{"formula": "GaAs", "sg": "F-43m", "case": "ordered alloy with Sc on 1 of 8 Ga sites, neutral Ga7ScAs8 cell of symmetry F-43m, in tension along [111], other stresses relaxed", "xc": "HSE06 on r²SCAN geometries", "remark": "on a coarse k-mesh that may miss the band edges", "band gap at the r2SCAN peak stress (highest occupied to lowest unoccupied level, zero if the solute adds carriers) [eV]": 0.37}
{"formula": "Σ17(410)[001] STGB in diamond-cubic Ge", "xc": "DFT-HSE06", "remark": "from thin grains and few k-points, so it can be tenths of an eV off", "theoretical band-gap energy [eV]": 0.87, "highest filled level measured from the bulk valence band maximum [eV]": -0.28, "lowest unoccupied level measured from the bulk CBM [eV]": -0.12}
{"formula": "InP", "sg": "F-43m", "case": "under equibiaxial tensile strain in the (100) plane, relaxed along the normal", "xc": "HSE06 on r²SCAN geometries", "remark": "on a coarse k-mesh that may miss the band edges", "band-gap energy at the highest point of the r2SCAN stress–strain curve [eV]": 0.00}
{"formula": "Al₂O₃", "sg": "R-3c", "case": "(10-11) cleavage, corundum-type, cut across the 0.44 Å interlayer gap, O/O terminations", "xc": "DFT-r2SCAN", "remark": "on a k-mesh that may miss the band edges", "theoretical bandgap at a rigid opening displacement of 0.15 Å [eV]": 6.87, "theoretical bandgap at a rigid opening displacement of 0.3 Å [eV]": 6.39, "theoretical bandgap at a rigid opening displacement of 0.45 Å [eV]": 5.85, "theoretical bandgap at a rigid opening displacement of 0.51 Å [eV]": 5.62, "theoretical bandgap at a rigid opening displacement of 0.6 Å [eV]": 5.28, "theoretical bandgap at a rigid opening displacement of 0.8 Å [eV]": 4.57}
{"formula": "HfO₂", "sg": "P2₁/c", "case": "monoclinic baddeleyite phase, a < b < c, β = 100°, sheared on the (101) plane in the [010] direction, other stresses relaxed to zero", "xc": "HSE06 on r²SCAN geometries", "remark": "on a coarse k-mesh that may miss the band edges", "band-gap energy at the highest point of the r2SCAN stress–strain curve [eV]": 6.16}
{"formula": "GaN", "sg": "P6₃mc", "case": "ordered substitutional alloy with In occupying 1/4 of the Ga sites, hexagonal wurtzite, P3m1-symmetric Ga₃InN₄ cell with no net charge, containing pure In (0001) atomic layers, stretched along [0001], free of lateral and shear stress", "xc": "DFT-r2SCAN", "remark": "on a k-mesh that may miss the band edges", "theoretical band gap at 12.5% tensile strain (highest occupied to lowest unoccupied level, zero if the solute adds carriers) [eV]": 0.00, "theoretical band gap at 14% tensile strain (highest occupied to lowest unoccupied level, zero if the solute adds carriers) [eV]": 0.00, "theoretical band gap at 14.6% tensile strain (highest occupied to lowest unoccupied level, zero if the solute adds carriers) [eV]": 0.00, "theoretical band gap at 15% tensile strain (highest occupied to lowest unoccupied level, zero if the solute adds carriers) [eV]": 0.00, "theoretical band gap at 15.6% tensile strain (highest occupied to lowest unoccupied level, zero if the solute adds carriers) [eV]": 0.00, "theoretical band gap at 16.2% tensile strain (highest occupied to lowest unoccupied level, zero if the solute adds carriers) [eV]": 0.00}
{"formula": "(-101) twinning interface in monoclinic ZrO₂", "xc": "DFT-HSE06", "remark": "from thin grains and few k-points, so it can be tenths of an eV off", "theoretical band-gap energy [eV]": 5.12, "highest filled level measured from the bulk valence band maximum [eV]": 0.08, "lowest unoccupied level measured from the bulk CBM [eV]": -0.03}
{"formula": "Si", "sg": "Fd-3m", "case": "strained along the (110) plane normal, no lateral cell relaxation", "xc": "HSE06 on r²SCAN geometries", "remark": "on a coarse k-mesh that may miss the band edges", "band-gap energy at the highest point of the r2SCAN stress–strain curve [eV]": 0.06}
{"formula": "C", "sg": "Fd-3m", "case": "(111)[11-2] shear superimposed on a constant hydrostatic tensile stress of 2 GPa, other stress components relaxed, stress and strain relative to the hydrostatic state", "xc": "HSE06 on r²SCAN geometries", "remark": "on a coarse k-mesh that may miss the band edges", "band-gap energy at the highest point of the r2SCAN stress–strain curve [eV]": 0.00}
{"formula": "AlN", "sg": "P6₃mc", "case": "wurtzite, (0001)[2-1-10] shear, all other stress components relaxed", "xc": "HSE06 on r²SCAN geometries", "remark": "on a coarse k-mesh that may miss the band edges", "band-gap energy at the highest point of the r2SCAN stress–strain curve [eV]": 4.63}
{"formula": "La2O3", "sg": "P-3m1", "case": "A-type structure, in shear on (10-11) along [-12-10], other stresses relaxed", "xc": "HSE06 on r²SCAN geometries", "remark": "the indices depend on the axes' setting, which may be turned 180° about c from the usual one; on a coarse k-mesh that may miss the band edges", "band-gap energy at the highest point of the r2SCAN stress–strain curve [eV]": 5.00}
{"formula": "TiSrO₃", "sg": "Pm-3m", "case": "cubic perovskite-type, shear loading on the (110)[1-10] system, other σ_ij = 0", "xc": "HSE06 on r²SCAN geometries", "remark": "in r2SCAN the structure is unstable, or nearly so, even before it's strained; on a coarse k-mesh that may miss the band edges", "band-gap energy at the highest point of the r2SCAN stress–strain curve [eV]": 2.79}
{"formula": "TiO₂", "sg": "P4₂/mnm", "case": "(100) cleavage, rutile structure, cleaved between atomic layers 0.50 Å apart, both surfaces O-terminated", "xc": "DFT-r2SCAN", "remark": "on a k-mesh that may miss the band edges", "theoretical bandgap at a rigid opening displacement of 1.05 Å [eV]": 2.32, "theoretical bandgap at a rigid opening displacement of 1.4 Å [eV]": 2.33, "theoretical bandgap at a rigid opening displacement of 1.9 Å [eV]": 2.33, "theoretical bandgap at a rigid opening displacement of 2.6 Å [eV]": 2.33, "theoretical bandgap at a rigid opening displacement of 3.6 Å [eV]": 2.34}
{"formula": "SiO₂", "sg": "P3₁21", "case": "α-quartz phase, sheared on the (01-11) plane in the [-12-1-3] direction, remaining stresses relaxed to zero", "xc": "DFT-r2SCAN", "remark": "the indices depend on the axes' setting, which may be turned 180° about c from the usual one; on a k-mesh that may miss the band edges", "theoretical E_gap (shear strain = 38.5%) [eV]": 5.34, "theoretical E_gap (shear strain = 42%) [eV]": 5.02, "theoretical E_gap (shear strain = 43%) [eV]": 4.91, "theoretical E_gap (shear strain = 43.8%) [eV]": 4.82, "theoretical E_gap (shear strain = 44.6%) [eV]": 4.71, "theoretical E_gap (shear strain = 45.5%) [eV]": 4.83}
{"formula": "InSb", "sg": "F-43m", "case": "in tension along [111], other stresses relaxed", "xc": "HSE06 on r²SCAN geometries", "remark": "on a coarse k-mesh that may miss the band edges", "band-gap energy at the highest point of the r2SCAN stress–strain curve [eV]": 0.00}
{"formula": "Σ3 (110) twist grain boundary in rock-salt MgO", "xc": "DFT-HSE06", "remark": "from thin grains and few k-points, so it can be tenths of an eV off; the two grains' band edges are offset, which narrows the gap", "theoretical band-gap energy [eV]": 4.64, "highest filled level measured from the bulk valence band maximum [eV]": 0.21, "lowest unoccupied level measured from the bulk CBM [eV]": -1.66}